First-principles data

AgFeP2O7 (P2_1/c) by r²SCAN+U and HSE06 => static relative permittivity 10
Ag2SiTe2Se (Cmc2_1) by r²SCAN and r²SCAN+rVV10 => static relative permittivity 12